Simulation summary

fluorinated monoclinic HfO2(-111), with 18.3 F per nm², ligand transfer F* + SnCl4 → Cl* + SnFCl3, which hands Cl to a top Hf atom (originally bonded to 5 F and 3 O), 1.31 nm² cell; rev-vdW-DF2//r2SCAN+rVV10 (remark: not checked against measurements; the starting site has a lower form; the surface is metastable, as it has a lower form); adsorption energy E_ads prior to reaction, with negative values for exothermic adsorption: -0.40 eV; ΔE_r from isolated reactants to desorbed products: 0.74 eV; reaction energy before product desorption, relative to the separated reactants: -0.13 eV; desorption energy of the volatile product: 0.87 eV
α-cristobalite SiO2(101) with 4.9 single silanols per nm², reaction Ge-O-H* + SiCl4 → Ge-O-SiCl3* + HCl (next cycle's ligand exchange; following O-H* + GeCl4 → O-GeCl3* + HCl and then O-GeCl3* + H2O → O-GeCl2(OH)* + HCl and then O-GeCl2(OH)* + H2O → O-GeCl(OH)2* + HCl and then O-GeCl(OH)2* + H2O → O-Ge(OH)3* + HCl; the grafted Ge is bonded to one O of the surface), 1.63 nm² cell; HSE06-D3(BJ)//r2SCAN+rVV10 with a CCSD(T) cluster correction (remark: not checked against measurements); binding energy of the reactant to the surface (negative if bound): -0.49 eV; ΔE from infinitely separated reactants to infinitely separated products: -0.59 eV; ΔE (separated reactants → adsorbed products, before desorption): -0.85 eV; E_des of the gas-phase product: 0.27 eV
β-Si3N4(0001) with surface group densities of 6.0 nm⁻² for NH2 and 6.0 nm⁻² for NH, etch step (*N)2(*NH)Si(OCH3) + HF(g) → (*N)2SiF(OCH3)···*NH2 (HF adding across the Si-N back bond (to *NH)), 1.50 nm² supercell; HSE06-D3(BJ)//r2SCAN+rVV10 with a ωB97M-V cluster correction (remark: not checked against measurements); adsorption energy ΔE_ads of the unreacted species (more negative = more strongly bound): -0.78 eV
Ge(100)-(2×1), with one H on each dimer atom, reaction Ge-H* + BCl3 → Ge-Cl* + BHCl2 (ligand's swap with surface hydrogen), 1.28 nm² cell; rev-vdW-DF2//r2SCAN+rVV10 (remark: not checked against measurements); E_ads of the unreacted molecule (negative = bound): -0.29 eV; reaction energy after desorption of the gaseous product, relative to the separated reactants: -0.11 eV; reaction energy ΔE, separated reactants → adsorbed products (before desorption): -0.35 eV; desorption energy of the gas-phase product: 0.24 eV
fluorine-terminated silicon (110) with one Si-F bond per top-layer atom, etch step (*Si)(*SiF)2SiF + H2O(g) → (*Si)(*SiF)2Si(OH) + HF(g) (H2O replacing F), 1.25 nm² supercell; HSE06-D3(BJ)//r2SCAN+rVV10 with a ωB97M-V cluster correction (remark: not checked against measurements); adsorption energy ΔE_ads of the unreacted species (more negative = more strongly bound): -0.35 eV; relative energy of the separated products (separated reactants = 0): 0.20 eV; energy of the adsorbed products relative to the separated reactants: 0.47 eV
fluorinated α-Al2O3(0001) with 15.3×10¹⁴ F/cm², ligand transfer F* + AlCl(CH3)2 → CH3* + AlFCl(CH3), which hands CH3 to a top Al atom (originally bonded to 3 O and 3 F; already with 2 CH3 in place of as many F), surface unit cell of 1.37 nm²; rev-vdW-DF2//r2SCAN+rVV10 (remark: not checked against measurements); adsorption energy E_ads prior to reaction, with negative values for exothermic adsorption: -0.41 eV
diamond(100)(2×1) with each dimer atom capped by one H, etch step H2O2(g) → H2O (near the surface, with no covalent bond to it) + O (on a further C and a further H), with the surface's C-H parted (the first reaction of H2O2 near the C-C back bond of (*C)2(*CH)CH), surface unit cell of 1.01 nm²; HSE06-D3(BJ)//r2SCAN+rVV10 (remark: not checked against measurements); adsorption energy E_ads prior to reaction, with negative values for exothermic adsorption: -0.18 eV; energy of the product relative to the separated reactants: -3.13 eV